First-principles data

MoReS2Se2 (Cm, no. 8), two-dimensional crystal, 2 layers by PBE+D3(BJ) (remark: doubtful) -> electron work function 4.1 eV
Mn2SbBi (P-6m2, no. 187), lead-for-bismuth substitution, 12.5% Pb by GGA-PBE -> lattice constant a 4.191 Å, c-axis lattice parameter 5.716 Å, mean dopant-site bond length (CN = 6) 2.833 Å, relative variation of the volume per atom -0.457 %
HgZn5S5Te (P3m1), neutral S vacancy (site 5 of 5), 36-atom cell, from the pure elements by SevenNet-0 (machine-learned potential) (remark: doubtful) -> formation energy 1.3 eV
Pb2ZrTiO6 (lead zirconate titanate 50/50) (P4mm, no. 99) by GGA-PBE -> lattice constant a 3.992 Å, c-axis lattice parameter 8.974 Å